Calculations on the reaction C2H5* → C2H5(g) (desorption of a radical) at a surface N atom on otherwise H-covered InN(000-1) (H on three top atoms in four, a neighbouring N bears H, 1.30 nm² cell) with r2SCAN+rVV10 yield a N-C bond length before breaking of 1.49 Å.